Computed values

| compound | symmetry | case | functional | result |
|---|---|---|---|---|
| NbSiC2 | P3m1 | - | PBEsol | lattice constant a 3.194 Å; lattice constant c 5.500 Å |
| GeSb2Se2Te2 | - | free-standing 2D crystal | PBEsol | lattice constant a 4.060 Å; height between the outermost atoms 10.73 Å |